Task: estimate the r²SCAN+rVV10 result for a surface O atom (bonded to Ir, and to Si of the adsorbate; 0.8 Å above the adsorbate-free surface's top heavy atom) beside reacted Si(OEt)4 (split into C6H15O3Si (on Ir and O) and C2H5O (on Ir)) on p(2×2)-O/Ir(111) (0.25 ML, fcc hollow) (areal coverage of 0.98 per square nanometer) (remark: other products may be lower).
Answer: O-Ir bond distance 1.99 Å and O–Si bond length to the adsorbate 1.59 Å